Within r2SCAN meta-GGA, a (001)-oriented surface of Rh<sub>5</sub>Pt<sub>2</sub> (space group I4/mmm) (13.4 Å film) is found to have a near-Fermi-level density of states (DOS, window half-width ≈ 0.2 eV) of 1.291 states/eV per atom.

Within r2SCAN meta-GGA, the (100) surface of Cu3InSe4 (space group I-42m) (11.2 Å film) is found to have a near-Fermi-level density of states (DOS, window half-width ≈ 0.2 eV) of 0.568 states/eV per atom.

Within HSE06 hybrid DFT, the (010) surface of Mn2Co3Si (space group Cmmm) (6.0 Å film) is found to have a near-Fermi-level density of states (DOS, window half-width ≈ 0.2 eV) of 0.258 states/eV per atom, a near-E<sub>F</sub> spin polarization of 16.01 % and a largest atomic spin magnetic moment of 3.913 μ_B.

The (110) surface of YPdNiIn (space group F-43m) (7.0 Å film) was studied in HSEsol+SOC, where its near-Fermi-level density of states (DOS, window half-width ≈ 0.2 eV) equals 0.514 states/eV per atom.